First-principles data

When vanadium (V, which isn't a vacancy) on B's site in Al7BN8 in Cm (an ordered alloy) is calculated with r²SCAN, the Bader charge of the V atom in charge state +2 is 2.04 e, the Bader charge of the V atom in charge state +1 is 1.90 e, the Bader charge of the V atom in charge state 0 is 1.69 e and the Bader charge of the V atom in charge state -1 is 1.37 e.